DFT results

r2SCAN on r2SCAN+rVV10 geometries gives a Si atom (in SiH3; bonded to 3 H, and to O of the surface) of the adsorbed product of the step O-H* + SiH3(NiPr2) → O-SiH3* + HNiPr2 on Ge(100)-(2×1), with one OH and one H on each dimer, and every OH on the same side of the row (coverage 0.78 per nm²) (remark: the product may have lower forms) a Bader charge of Si (ground state) of 2.78 e, a Bader charge of Si (with the core hole, counting its charge) of 2.15 e and an adsorbate's gain of Bader electrons with the core hole (which overstates the charge transfer) of 0.33. LAK on r2SCAN geometries gives an O atom (bonded to 1 Ga and 2 Zn at 1.83 to 1.96 Å) in amorphous In-Ga-Zn oxide (In:Ga:Zn = 2:1:1) (defect-free, quenched sample 7) (remark: such values missed their lab check; a learned potential made the glass) a quadrupole coupling C_Q of ¹⁷O of 4.97 MHz. DFT-r2SCAN gives O at an interstitial site in amorphous In-Zn oxide (In:Zn = 5:1 at. ratio) (at a site where it rests at charge 0 as a peroxide ion, with O bonded to In at 2.13 Å, In at 2.21 Å, and O bonded to In at 2.14 Å, In at 2.33 Å, In at 2.63 Å, Fermi level at the conduction band minimum, against ½O2) (remark: a learned potential made the glass; not checked against measurements, and a related check on crystals missed; one site in one model) a formation energy (charge 0) of 0.63 eV and a formation energy (charge -2) of 0.28 eV. a collision-limit estimate on ωB97M-V//PBE0-D3(BJ) predicts that the gas-phase reaction AuMe3(CO) → AuMe3 + CO (remark: not checked against measurements) has a log10 of an upper bound on the high-pressure rate constant in s⁻¹ (200 °C) of 8.0, a log10 of an upper bound on the high-pressure rate constant in s⁻¹ (300 °C) of 9.7 and a log10 of an upper bound on the high-pressure rate constant in s⁻¹ (400 °C) of 11.0. HSE06 ΔSCF on r2SCAN+rVV10 geometries predicts that a C atom (in C2H4O2; bonded to 2 O and C, and to Si of the surface) of reacted acetic acid (inserted into a surface Si-Si bond) on Si(100)-(2×1) with the dangling bond of every dimer atom saturated by one F (coverage 0.85 per nm²) (remark: not checked against measurements; other products may be lower) has a core-level C 1s binding-energy shift (relative to C bonded to 2 O and C in gaseous AcOH) of -1.88 eV. r2SCAN+rVV10 gives the reaction MoCl5 → MoCl4* + Cl* on clean (111) surface of rhodium (0.99 nm² cell) (remark: r2SCAN+rVV10's magnetism here may be an artefact) a Bader charge of the reacting Rh atom at the transition state of 0.09 e, a Bader charge of the reacting Mo atom at the transition state of 1.58 e and a Bader charge of the reacting Cl atom at the transition state of -0.44 e. DFT (LDA) predicts that wurtzite Zn0.67Mg0.33O with Li on 4.17% of the cation sites and compensating vacancies on 2.08% of the O sites (stress-free, one quasi-random Zn30Mg16Li2O47 cell) (remark: not checked against measurements) has a longitudinal sound speed along c at open circuit of 6.71 km/s. ωB97M-V/SMD//B3LYP-D4 with no outer waters predicts that aqueous [Ca(HO2)(OH)(H2O)5] (distorted pentagonal bipyramidal, singlet, ligand bound by 1 OH, protonated at coordinated O; ligand, in any protonation state: peroxide) has a Wiberg bond order from Ca to the ligand's OH of 0.05, a Wiberg bond order from Ca to hydroxide of 0.11, a lowest Wiberg bond order from Ca to water of 0.05 and a highest Wiberg bond order from Ca to water of 0.06. transition-state theory on rev-vdW-DF2//r2SCAN+rVV10 gives the reaction H2 → H* + H* on bare TiC(100) (1.21 nm² cell, gas at 10 Pa) (remark: r2SCAN+rVV10 missed its lab check on barriers; the product can fall back, so it assumes a further step that takes 1 s) a log10 of the net rate per site in s⁻¹, ignoring competing reactions (150 °C) of -5.4, a log10 of the net rate per site in s⁻¹, ignoring competing reactions (250 °C) of -3.8, a log10 of the net rate per site in s⁻¹, ignoring competing reactions (350 °C) of -3.3 and a log10 of the net rate per site in s⁻¹, ignoring competing reactions (450 °C) of -3.9. RPBE ΔSCF on r2SCAN+rVV10 geometries predicts that a surface Mo atom (bonded to O and 10 Mo, and to O of the adsorbate; 1.1 Å below the adsorbate-free surface's top heavy atom) beside intact adsorbed H2O on Mo(110)-(2×1)-O (θ = 1/2, 3-fold hollow sites) (coverage 0.89 per nm²) has a core-level Mo 3d5/2 binding energy (from the Fermi level, calibrated to one measured line) of 228.11 eV and a core-level Mo 3d5/2 binding-energy shift (relative to the substrate's own line) of 0.21 eV. DFT-r2SCAN gives the oxygen interstitial in rock-salt TaC (in the lowest form on its migration path) (remark: not checked against measurements) a lowest principal value of the elastic dipole (positive if it expands the crystal) of 20.6 eV, a middle principal value of the elastic dipole (positive if it expands the crystal) of 20.6 eV and a highest principal value of the elastic dipole (positive if it expands the crystal) of 28.4 eV. DFT-r2SCAN predicts that a freestanding [110]-oriented nanowire, 0.55 nm in diameter, of Mo₂N [I4₁/amd, #141] (12 atoms per repeat, as Mo8N4) (remark: partly reconstructed from the ideal cut; magnetic here, unlike the bulk, perhaps spuriously; functionals differ widely on its moments; its moments gain little, and may vanish with more k-points) has a calculated band gap of 0.12 eV. Experimentally, undoped Mo2N (phase not stated) has a band gap of 0 eV (a metal, no gap). DD-PBE0 on HSE06 geometries predicts that technetium incorporated on the gallium sublattice in InGaZnO₄ [P2/m, #10] (Ga and Zn ordered in rows, charge +3, spin 1/2, about Cs symmetry, nucleus: In with 6 O at 2.11 to 2.37 Å, 3.7 Å from the atom with the most spin, mean of 2 alike) (remark: the isotropic part lacks core polarization) has an isotropic ¹¹⁵In hyperfine coupling a of 5.97 MHz and an axial ¹¹⁵In hyperfine coupling b (A∥ = a + 2b) of 1.01 MHz. r2SCAN with half a core hole predicts that an O atom (neighbours Ga at 1.80 Å (which has 4 O), Zn at 1.92 Å (4 O), In at 2.08 Å (5 O)) in amorphous In-Ga-Zn oxide (In:Ga:Zn = 1:1:2) (defect-free, quenched sample 2, 1 eV broadening, energy scale calibrated to ZnO's measured peak) (remark: such values missed their lab check; a learned potential made the glass) has an onset of the O K-edge absorption (where the cross-section reaches 0.25 Mb) of 532.10 eV, a centroid of the O K-edge absorption (over 528 to 548 eV) of 538.86 eV and a peak energy of the O K-edge absorption (the only peak) of 537.2 eV. r2SCAN-D4/SMD//B3LYP-D4 predicts that the aqueous cleavage of the Si-N bond of Si(NH2)2(OH)-NHSiH3 (a cluster model of silicon nitride) by HCl (3 further explicit waters, etchant at 1 mol/L, its parts already together, associative path) (remark: this method missed its lab check; the change with temperature is unreliable; probably overstates the barrier, as another protonated group would leave first; ωB97M-V's Si-N barriers are far below those from measured etch rates) has a log10 of the Eyring rate per bond in s⁻¹ (80 °C, 1 mol/L of preassociated etchant) of -3.3. detailed balance with unit sticking on r2SCAN+rVV10//rev-vdW-DF2 gives C₂H₆ on a tetragonal MoSi₂(110) surface terminated by both Mo and Si atoms (remark: the same calculation in rev-vdW-DF2 missed its lab check on binding energies) a log10 of the desorption rate constant in s⁻¹ (200 °C) of 10.7, a log10 of the desorption rate constant in s⁻¹ (300 °C) of 11.3 and a log10 of the desorption rate constant in s⁻¹ (400 °C) of 11.7. r2SCAN on PBEsol geometries gives Sn replacing Ru at the 1/3⟨11-20⟩(0001) edge dislocation in Ru [P6₃/mmc, #194] (Burgers vector 1/3⟨11-20⟩, line along ⟨1-100⟩, glide plane (0001), one defect per 9.3 Å of line) (remark: this method missed its lab check in other metals) a binding energy to the dislocation (positive if they attract) of 2.05 eV. r2SCAN with semicore states gives an In atom (bonded to 6 O at 2.07 to 2.39 Å) in amorphous indium gallium oxide with an atomic In:Ga ratio of 1:5 (defect-free, quenched sample 2) (remark: such values missed their lab check, which had only other elements; a learned potential made the glass) a quadrupole coupling C_Q of ¹¹⁵In of 259 MHz. r2SCAN+rVV10//rev-vdW-DF2 predicts that the reaction Ni(iPr-dad)2(g) + Al(CH3)3(g) → NiAl(s) + 5 CH3CCH(g) + 4 HCN(g) + 17/2 H2(g) (iPr-dad: 1,4-diisopropyl-1,4-diazabutadiene) (remark: this method missed its lab check, putting depositions too far uphill) has an electronic reaction energy of 19.49 eV, a reaction free energy with each gas at 1 bar (200 °C) of 6.19 eV, a reaction free energy with each gas at 1 bar (300 °C) of 3.92 eV and a reaction free energy with each gas at 1 bar (400 °C) of 1.64 eV. r2SCAN-D4//ωB97X-D3(BJ) predicts that SiFClBr⁺ formation from gas-phase SiFCl₂Br (e⁻ + SiFCl₂Br → SiFClBr⁺ + Cl + 2e⁻) (remark: not checked against measurements) has a thermochemical threshold energy at 0 K of 12.77 eV. ωB97M-V//ωB97X-D3(BJ) predicts that the product complex of the gas-phase protolysis Rh(cod)Cp + CH3OH → Rh(CH3O)(cod) + CpH (singlet; cod: 1,5-cyclooctadiene) (remark: not checked against measurements) has an enthalpy at 298 K relative to the separated reactants of 86.9 kJ/mol. rev-vdW-DF2 gives adsorbed H₂O on Si–Ti-terminated C54-TiSi₂(131) (lattice constants ordered a < b < c) a zero-point energy change on adsorption of 0.08 eV, a net Bader charge on the adsorbate of 0.01 e, a work function change on adsorption (one adsorbate per 1.11 nm²) of -0.45 eV and a highest harmonic wavenumber of the adsorbate of 3643 cm-1. B2GP-PLYP-D3(BJ)//ωB97X-D3(BJ) predicts that the electron-attachment-induced cleavage of vapor-phase CoOBr into neutral CoO and the atomic bromine anion (remark: not checked against measurements; spin-contaminated) has a thermochemical threshold energy at 0 K of 0.92 eV. PBE0-D3(BJ)//ωB97X-D3(BJ) predicts that the gas-phase dissociative ionization e⁻ + SbH(NHMe)2 → SbH(NHMe) + NHMe⁺ (rearranged) + 2 e⁻ (remark: not checked against measurements) has a thermochemical threshold energy at 0 K of 8.42 eV.